{"compound": "CuAlSe2", "space_group": "P42/m", "system": "(101) surface, 16.7 Å film", "method": "DFT-LDA", "CBM depth below vacuum [eV]": 3.64}
{"compound": "InCrSe₃", "space_group": "Cmc2₁, No. 36", "method": "r²SCAN+rVV10", "formation energy [eV per atom]": -0.71}
{"compound": "AlGa₂Ag₃Se₆", "space_group": "I4̄, No. 82", "system": "substitutional germanium on the gallium site (Ge_Ga) (site 2 of 3), 1 in 4", "method": "r2SCAN meta-GGA", "substitution energy [eV]": 1.89}
{"compound": "Li2UN2", "space_group": "P-3m1", "system": "P substituting for N, 1 in 18", "method": "r2SCAN meta-GGA", "substitution energy [eV]": 1.51}
{"compound": "ZnCd₂S₂Te", "space_group": "P3m1, No. 156", "method": "PET-OMat-S (machine-learned potential)", "K0 [GPa]": 49}
{"compound": "La3Ga2Ge4", "space_group": "C2/m", "method": "PET-MAD-S 1.6 (machine-learned potential)", "frequency of the lowest Γ-point optical mode (negative values denote imaginary frequencies) [1/cm]": 43.87}
{"compound": "ordered In₀.₆₂₅Ga₀.₃₇₅Se", "space_group": "Pm, No. 6", "system": "substitutional sulfur on the selenium site (S_Se) (site 8 of 8), 12.5% S", "method": "HSE06+D3(BJ)", "computed max. energy gap near EF [eV]": 1.298, "computed HOMO-LUMO gap [eV]": 1.298}
{"compound": "GaCo₅Mn₆", "space_group": "Cmmm, No. 65", "system": "(010)-oriented surface, 12.0 Å film", "method": "r2SCAN meta-GGA", "γ_surf [J m⁻²]": 2.46}
{"compound": "Pb5SnS4Se2", "space_group": "Pm", "system": "neutral Pb vacancy (site 1 of 5), 24-atom cell", "method": "HSE06 hybrid DFT", "computed max. energy gap near EF [eV]": 0.425, "computed HOMO-LUMO gap [eV]": 0.000}
{"compound": "BiSbTe₃", "space_group": "P2₁/m, No. 11", "system": "2D sheet, 2 layers", "method": "rev-vdW-DF2", "CBM depth below vacuum [eV]": 4.63}
{"compound": "CoCr₈", "space_group": "I4/mmm, No. 139", "method": "r2SCAN meta-GGA", "density of states within about 0.4 eV of the Fermi energy [states/eV per atom]": 0.790, "spin polarization near EF [%]": 14.52, "largest on-site spin moment [μ_B]": 1.720}
{"compound": "Cu4Ge", "space_group": "P4/nbm", "method": "r2SCAN meta-GGA", "density of states within about 0.4 eV of the Fermi energy [states/eV per atom]": 0.256}